Simulation summary

| crystal | space group | theory | modulus of rigidity (G) [GPa] | Young's modulus [GPa] | measured |
|---|---|---|---|---|---|
| monoclinic Na<sub>2</sub>Zn<sub>2</sub>C<sub>12</sub>O<sub>12</sub>·2H<sub>2</sub>O | P2<sub>1</sub>/c, monoclinic | r2SCAN | 22 | 57 | - |
| rhombohedral Y<sub>2</sub>Al<sub>3</sub>Si | R-3m, rhombohedral | r2SCAN | 74 | 174 | - |
| monoclinic K<sub>2</sub>TeSe<sub>3</sub> | P2<sub>1</sub>/c, monoclinic | r2SCAN | 6 | 14 | - |
| cubic HfWTc<sub>2</sub> | Fm-3m, cubic | r2SCAN | 128 | 331 | - |
| hexagonal Ti<sub>4</sub>GeN<sub>3</sub> | P6<sub>3</sub>/mmc, hexagonal | r2SCAN | 141 | 350 | - |
| orthorhombic Gd<sub>7</sub>Pt<sub>2</sub>Te<sub>2</sub> | Imm2, orthorhombic | r²SCAN+rVV10 | 27 | 72 | - |
| rhombohedral ScFeCo<sub>2</sub> | R-3m, rhombohedral | r2SCAN | 56 | 149 | - |
| CsSmO2 | P6_3/mmc | r2SCAN | 40 | 102 | - |
| orthorhombic RaSc<sub>2</sub>O<sub>4</sub> | Pnma, orthorhombic | r2SCAN | 71 | 181 | - |
| cubic copper germanide | Pm-3m, cubic | r2SCAN | 51 | 136 | - |
| monoclinic CaVSiO<sub>5</sub> | C2/c, monoclinic | r²SCAN+U | 74 | 189 | - |
| BaCa(CO3)2 | P321 | r2SCAN | 28 | 74 | - |
| tetragonal Hg<sub>4</sub>CdSe<sub>5</sub> | I-4, tetragonal | r2SCAN | 14 | 38 | - |
| rhombohedral TCP | R-3m, rhombohedral | r²SCAN+rVV10 | 55 | 143 | Ca3(PO4)2 (hexagonal, R3c): Young's modulus 100 GPa (ceramic) |
| tetragonal Pr<sub>2</sub>ZnBi<sub>4</sub> | P-4m2, tetragonal | r2SCAN | 29 | 75 | - |
| orthorhombic BaYFeO<sub>4</sub> | Pnma, orthorhombic | r²SCAN+U | 72 | 183 | - |